First-principles data

A gallium-on-silicon substitution in zinc-blende GeSi (F-43m) (ordered approximant, net defect charge -1 e, 1×10²⁶ defects/m³, e-ph scattering omitted) was studied in PBEsol (partly with r²SCAN force constants) + T-matrix and Boltzmann transport (remark: the same calculation in r2SCAN missed its lab check on dopants that give free carriers; the real, disordered material conducts heat much less well), where its mean phonon-defect scattering rate τ⁻¹ at 0.5 THz from the force-constant perturbation V$_K$ alone equals 0.0021 ns⁻¹, its mean phonon-defect scattering rate τ⁻¹ at 1 THz from the force-constant perturbation V$_K$ alone equals 0.035 ns⁻¹, its mean phonon-defect scattering rate τ⁻¹ at 1.5 THz from the force-constant perturbation V$_K$ alone equals 0.23 ns⁻¹, its mean phonon-defect scattering rate τ⁻¹ at 2 THz from the force-constant perturbation V$_K$ alone equals 2.2 ns⁻¹, its mean phonon-defect scattering rate τ⁻¹ at 3 THz from the force-constant perturbation V$_K$ alone equals 28 ns⁻¹ and its mean phonon-defect scattering rate τ⁻¹ at 4 THz from the force-constant perturbation V$_K$ alone equals 18 ns⁻¹.

A selenium-on-arsenic substitution in zinc-blende InAs (F-43m) (1×10²⁰ cm⁻³ of defects in the +1 charge state, neglecting phonon-carrier scattering) was studied in HSE06 (partly with r²SCAN force constants) + T-matrix and Boltzmann transport (remark: the same calculation in r2SCAN missed its lab check on dopants that give free carriers; the defect's scattering is probably a little low), where its mean phonon-defect scattering rate τ⁻¹ at 0.5 THz from the force-constant perturbation V$_K$ alone equals 0.0062 ns⁻¹, its mean phonon-defect scattering rate τ⁻¹ at 1 THz from the force-constant perturbation V$_K$ alone equals 0.33 ns⁻¹, its mean phonon-defect scattering rate τ⁻¹ at 1.5 THz from the force-constant perturbation V$_K$ alone equals 6.3 ns⁻¹ and its mean phonon-defect scattering rate τ⁻¹ at 2 THz from the force-constant perturbation V$_K$ alone equals 7.5 ns⁻¹.

A substitutional yttrium dopant in c-Si (q = -1, Y relaxed off-site, no electron–phonon scattering, defect density 1e20 cm⁻³) was studied in r²SCAN + T-matrix and Boltzmann transport (remark: this method missed its lab check on dopants that give free carriers; rough, as an atom is too loosely held to be harmonic), where its mean phonon-defect scattering rate τ⁻¹ at 1 THz from the force-constant perturbation V$_K$ alone equals 2.5 ns⁻¹, its mean phonon-defect scattering rate τ⁻¹ at 1.5 THz from the force-constant perturbation V$_K$ alone equals 530 ns⁻¹, its mean phonon-defect scattering rate τ⁻¹ at 2 THz from the force-constant perturbation V$_K$ alone equals 22 ns⁻¹, its mean phonon-defect scattering rate τ⁻¹ at 3 THz from the force-constant perturbation V$_K$ alone equals 190 ns⁻¹, its mean phonon-defect scattering rate τ⁻¹ at 4 THz from the force-constant perturbation V$_K$ alone equals 230 ns⁻¹ and its mean phonon-defect scattering rate τ⁻¹ at 6 THz from the force-constant perturbation V$_K$ alone equals 170 ns⁻¹.

A substitutional bismuth dopant in diamond-cubic Ge (Fd-3m) (1×10²⁰ cm⁻³ of defects in the +1 charge state, neglecting phonon-carrier scattering) was studied in PBEsol (partly with r²SCAN force constants) + T-matrix and Boltzmann transport (remark: the same calculation in r2SCAN missed its lab check on dopants that give free carriers; the host's gap nearly or wholly closes in this functional), where its mean phonon-defect scattering rate τ⁻¹ at 0.5 THz from the force-constant perturbation V$_K$ alone equals 0.0053 ns⁻¹, its mean phonon-defect scattering rate τ⁻¹ at 1 THz from the force-constant perturbation V$_K$ alone equals 0.11 ns⁻¹, its mean phonon-defect scattering rate τ⁻¹ at 1.5 THz from the force-constant perturbation V$_K$ alone equals 2.4 ns⁻¹, its mean phonon-defect scattering rate τ⁻¹ at 2 THz from the force-constant perturbation V$_K$ alone equals 32 ns⁻¹, its mean phonon-defect scattering rate τ⁻¹ at 3 THz from the force-constant perturbation V$_K$ alone equals 21 ns⁻¹ and its mean phonon-defect scattering rate τ⁻¹ at 4 THz from the force-constant perturbation V$_K$ alone equals 0.61 ns⁻¹.

Within HSE06 (partly with r²SCAN force constants) + T-matrix and Boltzmann transport, a germanium-on-zinc substitution in wurtzite ZnO (1×10²⁰ cm⁻³ of defects in the +2 charge state, neglecting phonon-carrier scattering) (remark: the same calculation in r2SCAN missed its lab check on dopants that give free carriers; the defect's scattering is probably a little low) is found to have a mean phonon-defect scattering rate τ⁻¹ at 1.5 THz from the force-constant perturbation V$_K$ alone of 0.98 ns⁻¹, a mean phonon-defect scattering rate τ⁻¹ at 2 THz from the force-constant perturbation V$_K$ alone of 3.4 ns⁻¹, a mean phonon-defect scattering rate τ⁻¹ at 3 THz from the force-constant perturbation V$_K$ alone of 44 ns⁻¹ and a mean phonon-defect scattering rate τ⁻¹ at 4 THz from the force-constant perturbation V$_K$ alone of 60 ns⁻¹.

Within PBEsol (partly with r²SCAN force constants) + T-matrix and Boltzmann transport, an arsenic-on-oxygen substitution in α-Ga$_2$O$_3$ (R-3c) (1×10²⁰ cm⁻³ of defects in the -1 charge state, neglecting phonon-carrier scattering) (remark: the same calculation in r2SCAN missed its lab check on dopants that give free carriers; the defect's scattering is probably a little low) is found to have a mean phonon-defect scattering rate τ⁻¹ at 1.5 THz from the force-constant perturbation V$_K$ alone of 24 ns⁻¹, a mean phonon-defect scattering rate τ⁻¹ at 2 THz from the force-constant perturbation V$_K$ alone of 180 ns⁻¹, a mean phonon-defect scattering rate τ⁻¹ at 3 THz from the force-constant perturbation V$_K$ alone of 170 ns⁻¹, a mean phonon-defect scattering rate τ⁻¹ at 4 THz from the force-constant perturbation V$_K$ alone of 130 ns⁻¹, a mean phonon-defect scattering rate τ⁻¹ at 6 THz from the force-constant perturbation V$_K$ alone of 140 ns⁻¹ and a mean phonon-defect scattering rate τ⁻¹ at 8 THz from the force-constant perturbation V$_K$ alone of 170 ns⁻¹.

Sb on Sn's site in rutile SnO2 (P42/mnm) (charge +1, no free-carrier scattering, 1e20 defects/cm³) was studied in HSE06 (partly with r²SCAN force constants) + T-matrix and Boltzmann transport (remark: the same calculation in r2SCAN missed its lab check on dopants that give free carriers; the defect's scattering is probably a little low), where its mean phonon-defect scattering rate τ⁻¹ at 1.5 THz from the force-constant perturbation V$_K$ alone equals 0.061 ns⁻¹, its mean phonon-defect scattering rate τ⁻¹ at 2 THz from the force-constant perturbation V$_K$ alone equals 0.23 ns⁻¹, its mean phonon-defect scattering rate τ⁻¹ at 3 THz from the force-constant perturbation V$_K$ alone equals 2.8 ns⁻¹, its mean phonon-defect scattering rate τ⁻¹ at 4 THz from the force-constant perturbation V$_K$ alone equals 8.5 ns⁻¹, its mean phonon-defect scattering rate τ⁻¹ at 6 THz from the force-constant perturbation V$_K$ alone equals 22 ns⁻¹ and its mean phonon-defect scattering rate τ⁻¹ at 8 THz from the force-constant perturbation V$_K$ alone equals 51 ns⁻¹.

A carbon-on-oxygen substitution in rock-salt MgO (1×10²⁰ cm⁻³ of defects in the -2 charge state, neglecting phonon-carrier scattering) was studied in r²SCAN + T-matrix and Boltzmann transport (remark: this method missed its lab check on dopants that give free carriers; the defect's scattering is probably a little low), where its mean phonon-defect scattering rate τ⁻¹ at 2 THz from the force-constant perturbation V$_K$ alone equals 0.091 ns⁻¹, its mean phonon-defect scattering rate τ⁻¹ at 3 THz from the force-constant perturbation V$_K$ alone equals 0.56 ns⁻¹, its mean phonon-defect scattering rate τ⁻¹ at 4 THz from the force-constant perturbation V$_K$ alone equals 3.0 ns⁻¹, its mean phonon-defect scattering rate τ⁻¹ at 6 THz from the force-constant perturbation V$_K$ alone equals 48 ns⁻¹, its mean phonon-defect scattering rate τ⁻¹ at 8 THz from the force-constant perturbation V$_K$ alone equals 160 ns⁻¹ and its mean phonon-defect scattering rate τ⁻¹ at 12 THz from the force-constant perturbation V$_K$ alone equals 160 ns⁻¹.

Interstitial Cu in BN (F-43m) (charge -1, no free-carrier scattering, 1e20 defects/cm³) was studied in r²SCAN + T-matrix and Boltzmann transport (remark: this method missed its lab check on dopants that give free carriers; the defect's scattering is probably a little low), where its mean phonon-defect scattering rate τ⁻¹ at 3 THz from the force-constant perturbation V$_K$ alone equals 0.44 ns⁻¹, its mean phonon-defect scattering rate τ⁻¹ at 4 THz from the force-constant perturbation V$_K$ alone equals 1.5 ns⁻¹, its mean phonon-defect scattering rate τ⁻¹ at 6 THz from the force-constant perturbation V$_K$ alone equals 11 ns⁻¹, its mean phonon-defect scattering rate τ⁻¹ at 8 THz from the force-constant perturbation V$_K$ alone equals 69 ns⁻¹, its mean phonon-defect scattering rate τ⁻¹ at 12 THz from the force-constant perturbation V$_K$ alone equals 210 ns⁻¹ and its mean phonon-defect scattering rate τ⁻¹ at 16 THz from the force-constant perturbation V$_K$ alone equals 190 ns⁻¹.

A cobalt-on-boron substitution in zinc-blende BAs (charge state -1, 3 unpaired electrons, free-carrier scattering neglected, defect concentration 1 × 10²⁰ cm⁻³) was studied in HSE06 (partly with r²SCAN force constants) + T-matrix and Boltzmann transport (remark: the same calculation in r2SCAN missed its lab check on dopants that give free carriers; leaves out scattering by the defect's spin or reorientation; from a small supercell, whose images affect the defect strongly), where its mean phonon-defect scattering rate τ⁻¹ at 1.5 THz from the force-constant perturbation V$_K$ alone equals 0.26 ns⁻¹, its mean phonon-defect scattering rate τ⁻¹ at 2 THz from the force-constant perturbation V$_K$ alone equals 0.89 ns⁻¹, its mean phonon-defect scattering rate τ⁻¹ at 3 THz from the force-constant perturbation V$_K$ alone equals 6.3 ns⁻¹, its mean phonon-defect scattering rate τ⁻¹ at 4 THz from the force-constant perturbation V$_K$ alone equals 56 ns⁻¹, its mean phonon-defect scattering rate τ⁻¹ at 6 THz from the force-constant perturbation V$_K$ alone equals 66 ns⁻¹ and its mean phonon-defect scattering rate τ⁻¹ at 8 THz from the force-constant perturbation V$_K$ alone equals 38 ns⁻¹.

Within HSE06 (partly with r²SCAN force constants) + T-matrix and Boltzmann transport, an interstitial fluorine atom in wurtzite BeO (P6$_3$mc) (1×10²⁰ cm⁻³ of defects in the -1 charge state, neglecting phonon-carrier scattering) (remark: the same calculation in r2SCAN missed its lab check on dopants that give free carriers; the defect's scattering is probably a little low) is found to have a mean phonon-defect scattering rate τ⁻¹ at 3 THz from the force-constant perturbation V$_K$ alone of 2.1 ns⁻¹, a mean phonon-defect scattering rate τ⁻¹ at 4 THz from the force-constant perturbation V$_K$ alone of 7.5 ns⁻¹, a mean phonon-defect scattering rate τ⁻¹ at 6 THz from the force-constant perturbation V$_K$ alone of 53 ns⁻¹, a mean phonon-defect scattering rate τ⁻¹ at 8 THz from the force-constant perturbation V$_K$ alone of 180 ns⁻¹, a mean phonon-defect scattering rate τ⁻¹ at 12 THz from the force-constant perturbation V$_K$ alone of 180 ns⁻¹ and a mean phonon-defect scattering rate τ⁻¹ at 16 THz from the force-constant perturbation V$_K$ alone of 190 ns⁻¹.

Within r²SCAN + T-matrix and Boltzmann transport, a carbon-on-gallium substitution in zinc-blende GaSb (1×10²⁰ cm⁻³ of defects in the +1 charge state, neglecting phonon-carrier scattering) (remark: this method missed its lab check on dopants that give free carriers; the defect's scattering is probably a little low) is found to have a mean phonon-defect scattering rate τ⁻¹ at 0.5 THz from the force-constant perturbation V$_K$ alone of 0.013 ns⁻¹, a mean phonon-defect scattering rate τ⁻¹ at 1 THz from the force-constant perturbation V$_K$ alone of 0.50 ns⁻¹, a mean phonon-defect scattering rate τ⁻¹ at 1.5 THz from the force-constant perturbation V$_K$ alone of 16 ns⁻¹, a mean phonon-defect scattering rate τ⁻¹ at 2 THz from the force-constant perturbation V$_K$ alone of 61 ns⁻¹ and a mean phonon-defect scattering rate τ⁻¹ at 3 THz from the force-constant perturbation V$_K$ alone of 9.9 ns⁻¹.

A tin-on-zinc substitution in GaInZnO$_4$ (R3m) (ordered approximant, net defect charge +2 e, 1×10²⁶ defects/m³, e-ph scattering omitted) was studied in PBEsol (partly with r²SCAN force constants) + T-matrix and Boltzmann transport (remark: the same calculation in r2SCAN missed its lab check on dopants that give free carriers; the defect's scattering is probably a little low; the real, disordered material conducts heat much less well), where its mean phonon-defect scattering rate τ⁻¹ at 0.5 THz from the force-constant perturbation V$_K$ alone equals 0.013 ns⁻¹, its mean phonon-defect scattering rate τ⁻¹ at 1 THz from the force-constant perturbation V$_K$ alone equals 0.18 ns⁻¹, its mean phonon-defect scattering rate τ⁻¹ at 1.5 THz from the force-constant perturbation V$_K$ alone equals 1.0 ns⁻¹, its mean phonon-defect scattering rate τ⁻¹ at 2 THz from the force-constant perturbation V$_K$ alone equals 6.9 ns⁻¹, its mean phonon-defect scattering rate τ⁻¹ at 3 THz from the force-constant perturbation V$_K$ alone equals 26 ns⁻¹ and its mean phonon-defect scattering rate τ⁻¹ at 4 THz from the force-constant perturbation V$_K$ alone equals 32 ns⁻¹.

Within PBEsol (partly with r²SCAN force constants) + T-matrix and Boltzmann transport, a substitutional gold dopant in diamond (C) (neutral defect with 3 unpaired electrons, concentration 1 × 10²⁰ cm⁻³) (remark: the same calculation in r2SCAN missed its lab check; leaves out scattering by the defect's spin or reorientation; from a small supercell, whose images affect the defect strongly) is found to have a mean phonon-defect scattering rate τ⁻¹ at 4 THz from the force-constant perturbation V$_K$ alone of 0.24 ns⁻¹, a mean phonon-defect scattering rate τ⁻¹ at 6 THz from the force-constant perturbation V$_K$ alone of 1.3 ns⁻¹, a mean phonon-defect scattering rate τ⁻¹ at 8 THz from the force-constant perturbation V$_K$ alone of 4.7 ns⁻¹, a mean phonon-defect scattering rate τ⁻¹ at 12 THz from the force-constant perturbation V$_K$ alone of 70 ns⁻¹, a mean phonon-defect scattering rate τ⁻¹ at 16 THz from the force-constant perturbation V$_K$ alone of 160 ns⁻¹ and a mean phonon-defect scattering rate τ⁻¹ at 24 THz from the force-constant perturbation V$_K$ alone of 97 ns⁻¹.

Within r²SCAN + T-matrix and Boltzmann transport, Fe on Si's site in 4H-SiC (P63mc) (4H polytype, hexagonal (h) Si site, neutral, 1e20 defects/cm³) (remark: this method missed its lab check) is found to have a mean phonon-defect scattering rate τ⁻¹ at 2 THz from the force-constant perturbation V$_K$ alone of 0.040 ns⁻¹, a mean phonon-defect scattering rate τ⁻¹ at 3 THz from the force-constant perturbation V$_K$ alone of 0.21 ns⁻¹, a mean phonon-defect scattering rate τ⁻¹ at 4 THz from the force-constant perturbation V$_K$ alone of 0.66 ns⁻¹, a mean phonon-defect scattering rate τ⁻¹ at 6 THz from the force-constant perturbation V$_K$ alone of 3.5 ns⁻¹, a mean phonon-defect scattering rate τ⁻¹ at 8 THz from the force-constant perturbation V$_K$ alone of 19 ns⁻¹ and a mean phonon-defect scattering rate τ⁻¹ at 12 THz from the force-constant perturbation V$_K$ alone of 34 ns⁻¹.

A strontium-on-indium substitution in bixbyite In$_2$O$_3$ (In site with S$_6$ symmetry, charge state -1, free-carrier scattering neglected, defect concentration 1 × 10²⁰ cm⁻³) was studied in r²SCAN + T-matrix and Boltzmann transport (remark: this method missed its lab check on dopants that give free carriers; the defect's scattering is probably a little low), where its mean phonon-defect scattering rate τ⁻¹ at 0.5 THz from the force-constant perturbation V$_K$ alone equals 0.011 ns⁻¹, its mean phonon-defect scattering rate τ⁻¹ at 1 THz from the force-constant perturbation V$_K$ alone equals 0.20 ns⁻¹, its mean phonon-defect scattering rate τ⁻¹ at 1.5 THz from the force-constant perturbation V$_K$ alone equals 13 ns⁻¹, its mean phonon-defect scattering rate τ⁻¹ at 2 THz from the force-constant perturbation V$_K$ alone equals 28 ns⁻¹, its mean phonon-defect scattering rate τ⁻¹ at 3 THz from the force-constant perturbation V$_K$ alone equals 39 ns⁻¹ and its mean phonon-defect scattering rate τ⁻¹ at 4 THz from the force-constant perturbation V$_K$ alone equals 32 ns⁻¹.

Interstitial H in zinc-blende GaP (F-43m) (charge -1, no free-carrier scattering, 1e20 defects/cm³) was studied in PBEsol (partly with r²SCAN force constants) + T-matrix and Boltzmann transport (remark: the same calculation in r2SCAN missed its lab check on dopants that give free carriers; the defect's scattering is probably a little low), where its mean phonon-defect scattering rate τ⁻¹ at 0.5 THz from the force-constant perturbation V$_K$ alone equals 0.027 ns⁻¹, its mean phonon-defect scattering rate τ⁻¹ at 1 THz from the force-constant perturbation V$_K$ alone equals 0.91 ns⁻¹, its mean phonon-defect scattering rate τ⁻¹ at 1.5 THz from the force-constant perturbation V$_K$ alone equals 140 ns⁻¹, its mean phonon-defect scattering rate τ⁻¹ at 2 THz from the force-constant perturbation V$_K$ alone equals 45 ns⁻¹ and its mean phonon-defect scattering rate τ⁻¹ at 3 THz from the force-constant perturbation V$_K$ alone equals 49 ns⁻¹.

A silicon-on-hafnium substitution in monoclinic HfO$_2$ (1×10²⁰ cm⁻³ of defects in the -2 charge state, neglecting phonon-carrier scattering) was studied in r²SCAN + T-matrix and Boltzmann transport (remark: this method missed its lab check on dopants that give free carriers; the defect's scattering is probably a little low; the host's anharmonic force constants fit less well than usual), where its mean phonon-defect scattering rate τ⁻¹ at 1.5 THz from the force-constant perturbation V$_K$ alone equals 6.4 ns⁻¹, its mean phonon-defect scattering rate τ⁻¹ at 2 THz from the force-constant perturbation V$_K$ alone equals 29 ns⁻¹, its mean phonon-defect scattering rate τ⁻¹ at 3 THz from the force-constant perturbation V$_K$ alone equals 85 ns⁻¹, its mean phonon-defect scattering rate τ⁻¹ at 4 THz from the force-constant perturbation V$_K$ alone equals 71 ns⁻¹, its mean phonon-defect scattering rate τ⁻¹ at 6 THz from the force-constant perturbation V$_K$ alone equals 76 ns⁻¹ and its mean phonon-defect scattering rate τ⁻¹ at 8 THz from the force-constant perturbation V$_K$ alone equals 100 ns⁻¹.

An arsenic-on-boron substitution in c-BP (charge state +1, 1 unpaired electron, free-carrier scattering neglected, defect concentration 1 × 10²⁰ cm⁻³) was studied in PBEsol (partly with r²SCAN force constants) + T-matrix and Boltzmann transport (remark: the same calculation in r2SCAN missed its lab check on dopants that give free carriers; leaves out scattering by the defect's spin or reorientation; from a small supercell, whose images affect the defect strongly), where its mean phonon-defect scattering rate τ⁻¹ at 1.5 THz from the force-constant perturbation V$_K$ alone equals 0.096 ns⁻¹, its mean phonon-defect scattering rate τ⁻¹ at 2 THz from the force-constant perturbation V$_K$ alone equals 0.33 ns⁻¹, its mean phonon-defect scattering rate τ⁻¹ at 3 THz from the force-constant perturbation V$_K$ alone equals 2.3 ns⁻¹, its mean phonon-defect scattering rate τ⁻¹ at 4 THz from the force-constant perturbation V$_K$ alone equals 14 ns⁻¹, its mean phonon-defect scattering rate τ⁻¹ at 6 THz from the force-constant perturbation V$_K$ alone equals 150 ns⁻¹ and its mean phonon-defect scattering rate τ⁻¹ at 8 THz from the force-constant perturbation V$_K$ alone equals 96 ns⁻¹.

Within HSE06 (partly with r²SCAN force constants) + T-matrix and Boltzmann transport, an arsenic-on-indium substitution in w-InN (1×10²⁰ cm⁻³ of defects in the +2 charge state, neglecting phonon-carrier scattering) (remark: the same calculation in r2SCAN missed its lab check on dopants that give free carriers; the defect's scattering is probably a little low) is found to have a mean phonon-defect scattering rate τ⁻¹ at 0.5 THz from the force-constant perturbation V$_K$ alone of 0.0066 ns⁻¹, a mean phonon-defect scattering rate τ⁻¹ at 1 THz from the force-constant perturbation V$_K$ alone of 0.12 ns⁻¹, a mean phonon-defect scattering rate τ⁻¹ at 1.5 THz from the force-constant perturbation V$_K$ alone of 0.71 ns⁻¹, a mean phonon-defect scattering rate τ⁻¹ at 2 THz from the force-constant perturbation V$_K$ alone of 3.0 ns⁻¹, a mean phonon-defect scattering rate τ⁻¹ at 3 THz from the force-constant perturbation V$_K$ alone of 38 ns⁻¹ and a mean phonon-defect scattering rate τ⁻¹ at 4 THz from the force-constant perturbation V$_K$ alone of 54 ns⁻¹.

A bismuth-on-aluminum substitution in 2H-AlN (charge q = 0, n$_{def}$ = 1×10²⁰ cm⁻³) was studied in HSE06 (partly with r²SCAN force constants) + T-matrix and Boltzmann transport (remark: the same calculation in r2SCAN missed its lab check), where its mean phonon-defect scattering rate τ⁻¹ at 2 THz from the force-constant perturbation V$_K$ alone equals 2.2 ns⁻¹, its mean phonon-defect scattering rate τ⁻¹ at 3 THz from the force-constant perturbation V$_K$ alone equals 21 ns⁻¹, its mean phonon-defect scattering rate τ⁻¹ at 4 THz from the force-constant perturbation V$_K$ alone equals 200 ns⁻¹, its mean phonon-defect scattering rate τ⁻¹ at 6 THz from the force-constant perturbation V$_K$ alone equals 160 ns⁻¹, its mean phonon-defect scattering rate τ⁻¹ at 8 THz from the force-constant perturbation V$_K$ alone equals 110 ns⁻¹ and its mean phonon-defect scattering rate τ⁻¹ at 12 THz from the force-constant perturbation V$_K$ alone equals 53 ns⁻¹.

An iron-on-aluminum substitution in α-Al$_2$O$_3$ (neutral defect with 5 unpaired electrons, concentration 1 × 10²⁰ cm⁻³) was studied in PBEsol (partly with r²SCAN force constants) + T-matrix and Boltzmann transport (remark: the same calculation in r2SCAN missed its lab check; leaves out scattering by the defect's spin or reorientation), where its mean phonon-defect scattering rate τ⁻¹ at 2 THz from the force-constant perturbation V$_K$ alone equals 0.063 ns⁻¹, its mean phonon-defect scattering rate τ⁻¹ at 3 THz from the force-constant perturbation V$_K$ alone equals 0.33 ns⁻¹, its mean phonon-defect scattering rate τ⁻¹ at 4 THz from the force-constant perturbation V$_K$ alone equals 1.2 ns⁻¹, its mean phonon-defect scattering rate τ⁻¹ at 6 THz from the force-constant perturbation V$_K$ alone equals 13 ns⁻¹, its mean phonon-defect scattering rate τ⁻¹ at 8 THz from the force-constant perturbation V$_K$ alone equals 48 ns⁻¹ and its mean phonon-defect scattering rate τ⁻¹ at 12 THz from the force-constant perturbation V$_K$ alone equals 50 ns⁻¹.

Within HSE06 (partly with r²SCAN force constants) + T-matrix and Boltzmann transport, Li on In's site in zinc-blende InP (F-43m) (charge -2, no free-carrier scattering, 1e20 defects/cm³) (remark: the same calculation in r2SCAN missed its lab check on dopants that give free carriers; the defect's scattering is probably a little low; the change in the bonds probably reaches beyond the atoms calculated) is found to have a mean phonon-defect scattering rate τ⁻¹ at 0.5 THz from the force-constant perturbation V$_K$ alone of 0.059 ns⁻¹, a mean phonon-defect scattering rate τ⁻¹ at 1 THz from the force-constant perturbation V$_K$ alone of 1.5 ns⁻¹, a mean phonon-defect scattering rate τ⁻¹ at 1.5 THz from the force-constant perturbation V$_K$ alone of 22 ns⁻¹, a mean phonon-defect scattering rate τ⁻¹ at 2 THz from the force-constant perturbation V$_K$ alone of 54 ns⁻¹ and a mean phonon-defect scattering rate τ⁻¹ at 3 THz from the force-constant perturbation V$_K$ alone of 51 ns⁻¹.

A sulfur-on-nitrogen substitution in beta-Si$_3$N$_4$ (N 2c site on the threefold axis, +1 charge state, free-carrier scattering neglected, defect concentration 1 × 10²⁰ cm⁻³) was studied in r²SCAN + T-matrix and Boltzmann transport (remark: this method missed its lab check on dopants that give free carriers; the defect's scattering is probably a little low; this method makes the pure crystal's conductivity far too high), where its mean phonon-defect scattering rate τ⁻¹ at 2 THz from the force-constant perturbation V$_K$ alone equals 0.13 ns⁻¹, its mean phonon-defect scattering rate τ⁻¹ at 3 THz from the force-constant perturbation V$_K$ alone equals 1.6 ns⁻¹, its mean phonon-defect scattering rate τ⁻¹ at 4 THz from the force-constant perturbation V$_K$ alone equals 2.8 ns⁻¹, its mean phonon-defect scattering rate τ⁻¹ at 6 THz from the force-constant perturbation V$_K$ alone equals 110 ns⁻¹, its mean phonon-defect scattering rate τ⁻¹ at 8 THz from the force-constant perturbation V$_K$ alone equals 94 ns⁻¹ and its mean phonon-defect scattering rate τ⁻¹ at 12 THz from the force-constant perturbation V$_K$ alone equals 71 ns⁻¹.